Calculated properties

ZnBeCl4 [I-4, #82]
functional: r2SCAN
e33,max: 0.11 C/m²
maximum longitudinal piezoelectric strain coefficient: 4.8 pC/N
maximum piezoelectric voltage constant g33: 113.3 mV m/N
maximum shear piezoelectric coefficient: 17.3 pC/N
hydrostatic piezoelectric charge coefficient: 0.0 pC/N
maximum thickness-mode coupling k_t² for longitudinal bulk acoustic waves: 0.8 %

SrZn2O3 [Cmc21, #36]
functional: PBEsol
e33,max: 1.31 C/m²
maximum longitudinal piezoelectric strain coefficient: 19.1 pC/N
maximum piezoelectric voltage constant g33: 129.3 mV m/N
maximum shear piezoelectric coefficient: 27.3 pC/N
hydrostatic piezoelectric charge coefficient: 0.1 pC/N
maximum thickness-mode coupling k_t² for longitudinal bulk acoustic waves: 9.2 %

CsCdSb(SO4)3 [P63, #173]
functional: PBEsol
e33,max: 0.45 C/m²
hydrostatic piezoelectric charge coefficient: 13.3 pC/N
maximum thickness-mode coupling k_t² for longitudinal bulk acoustic waves: 8.6 %
lowest principal piezoelectric d coefficient (E ∥ polar axis): 1.5 pC/N

Mg5ScAl7Si5N18 [P1, #1]
functional: r2SCAN
e33,max: 1.82 C/m²
maximum longitudinal piezoelectric strain coefficient: 7.6 pC/N
maximum piezoelectric voltage constant g33: 67.2 mV m/N
maximum shear piezoelectric coefficient: 9.3 pC/N
hydrostatic piezoelectric charge coefficient: 1.6 pC/N
maximum thickness-mode coupling k_t² for longitudinal bulk acoustic waves: 9.7 %

HfZrO4 [P-4m2]
functional: r2SCAN
e33,max: 1.67 C/m²
hydrostatic piezoelectric charge coefficient: 0.0 pC/N

Na2GeS3 [Cmc21, #36]
functional: r2SCAN
e33,max: 0.40 C/m²
maximum longitudinal piezoelectric strain coefficient: 10.0 pC/N
maximum piezoelectric voltage constant g33: 124.5 mV m/N
maximum shear piezoelectric coefficient: 11.7 pC/N
hydrostatic piezoelectric charge coefficient: 3.3 pC/N
maximum thickness-mode coupling k_t² for longitudinal bulk acoustic waves: 4.0 %